Simulation summary

orthorhombic MnYO3 (Pnma) | DFT-r2SCAN | density: 5.65 g/cm³ | energy above the convex hull of competing phases: -24 meV atom⁻¹ | atomization energy per atom: 6.20 eV atom⁻¹ [experiment: MnYO3 (hexagonal, P63cm): density = 5.14 g/cm³ (single crystal)]
monoclinic AgGe2As3 (Cc) | DFT-r2SCAN | density: 5.53 g/cm³ | energy above the convex hull of competing phases: 73 meV atom⁻¹ | atomization energy per atom: 3.19 eV atom⁻¹ | N(E_F): 0.05 per eV per atom
tetragonal Ta2Ge (I4/mcm) | DFT-r2SCAN | density: 14.37 g/cm³ | energy above the convex hull of competing phases: 59 meV atom⁻¹ | atomization energy per atom: 6.93 eV atom⁻¹ | N(E_F): 0.59 per eV per atom
tetragonal Si2BAs (I-42d) | DFT-r2SCAN | density: 3.63 g/cm³ | energy above the convex hull of competing phases: 20 meV atom⁻¹ | atomization energy per atom: 4.69 eV atom⁻¹
monoclinic ZnCu2SiSe2S2 (C2) | DFT-r2SCAN | density: 4.72 g/cm³ | energy above the convex hull of competing phases: 9 meV atom⁻¹ | atomization energy per atom: 3.69 eV atom⁻¹
tetragonal LaSbTe (P4/nmm) | DFT (LDA) | density: 7.33 g/cm³ | energy above the convex hull of competing phases: -92 meV atom⁻¹ | N(E_F): 0.21 per eV per atom
zircon-type CrSmO4 | DFT-r2SCAN | density: 5.32 g/cm³ | energy above the convex hull of competing phases: -18 meV atom⁻¹ | N(E_F): 0.22 per eV per atom
orthorhombic Fe5TmB2 (Immm) | DFT-r2SCAN | density: 8.46 g/cm³ | energy above the convex hull of competing phases: 24 meV atom⁻¹ | N(E_F): 0.36 per eV per atom
monoclinic Sc6Se2S3 (C2/m) | DFT-PBEsol | density: 4.13 g/cm³ | energy above the convex hull of competing phases: 46 meV atom⁻¹ | N(E_F): 0.46 per eV per atom
orthorhombic ZnTa3N (Cmcm) | DFT-r2SCAN | density: 14.61 g/cm³ | energy above the convex hull of competing phases: 80 meV atom⁻¹ | atomization energy per atom: 6.60 eV atom⁻¹ | N(E_F): 0.34 per eV per atom
tetragonal GaNi6As (P4/mmm) | DFT-r2SCAN | density: 9.31 g/cm³ | energy above the convex hull of competing phases: 25 meV atom⁻¹ | atomization energy per atom: 4.43 eV atom⁻¹ | N(E_F): 0.56 per eV per atom
diamond cubic Si (Fd-3m) | DFT-r2SCAN | density: 2.32 g/cm³ | energy above the convex hull of competing phases: -1 meV atom⁻¹ | atomization energy per atom: 4.67 eV atom⁻¹ [experiment: density = 2.33 g/cm³ (cubic, 298 K), cohesive energy = 455.6 kJ/mol (298 K)]
3C-SiC (F-43m) | DFT-r2SCAN | density: 3.22 g/cm³ | energy above the convex hull of competing phases: -299 meV atom⁻¹ | atomization energy per atom: 6.44 eV atom⁻¹ [experiment: density = 3.2 g/cm³ (3C, 300 K), cohesive energy = 6.15 eV per atom (zincblende)]
rhombohedral RhNb7 (R-3m) | DFT-r2SCAN | density: 9.00 g/cm³ | energy above the convex hull of competing phases: 13 meV atom⁻¹ | atomization energy per atom: 6.44 eV atom⁻¹ | N(E_F): 0.74 per eV per atom
rhombohedral Sc4GeS3 (R-3m) | DFT-r2SCAN | density: 3.88 g/cm³ | energy above the convex hull of competing phases: 42 meV atom⁻¹ | N(E_F): 0.34 per eV per atom
post-perovskite PtCaO3 | DFT-r2SCAN | density: 8.23 g/cm³ | energy above the convex hull of competing phases: -16 meV atom⁻¹ | atomization energy per atom: 5.05 eV atom⁻¹
orthorhombic AlGa2N3 (Imm2) | DFT-r2SCAN | density: 5.22 g/cm³ | energy above the convex hull of competing phases: 13 meV atom⁻¹ | atomization energy per atom: 4.91 eV atom⁻¹
hexagonal BiCuBa (P6_3/mmc) | DFT-r2SCAN | density: 7.35 g/cm³ | energy above the convex hull of competing phases: 52 meV atom⁻¹ | atomization energy per atom: 3.41 eV atom⁻¹ | N(E_F): 0.03 per eV per atom
orthorhombic Ti2ZrO (Cmmm) | DFT-r2SCAN | density: 5.67 g/cm³ | energy above the convex hull of competing phases: -34 meV atom⁻¹ | N(E_F): 0.57 per eV per atom
orthorhombic W2CaO6 (Imma), ISPIN = 1 | DFT-HSE06 | density: 7.22 g/cm³
monoclinic IrGaCa2O6 (P2_1/c) | DFT-r2SCAN | density: 6.50 g/cm³ | energy above the convex hull of competing phases: 29 meV atom⁻¹ | atomization energy per atom: 5.28 eV atom⁻¹
monoclinic Hg5Rh2Nd4 (P2/m) | DFT-r2SCAN | density: 10.72 g/cm³ | energy above the convex hull of competing phases: 8 meV atom⁻¹ | N(E_F): 0.66 per eV per atom
orthorhombic SrGe2O3 (Cmcm) | r2SCAN+rVV10 | density: 4.44 g/cm³ | energy above the convex hull of competing phases: 206 meV atom⁻¹ | atomization energy per atom: 5.04 eV atom⁻¹
orthorhombic Ca2BN (Pnma) | DFT-r2SCAN | density: 2.28 g/cm³ | energy above the convex hull of competing phases: 30 meV atom⁻¹ | atomization energy per atom: 4.59 eV atom⁻¹ | N(E_F): 0.39 per eV per atom